DFT results

Crystal, Case, Method, Remark, "E_pass with H2 and Cl2 molecules, E_F at midgap of Si, negative means exothermic [eV]", Passivation reaction energy (negative if exothermic) from HCl (Fermi level at mid-gap of Si) [eV]
regular Si-Si bond with added H and Cl near the interface of nitrided SiO2 on Si(001), 1.2 Å into the Si from interface 1, r2SCAN, one site in one model; not checked against measurements, -1.09, -0.12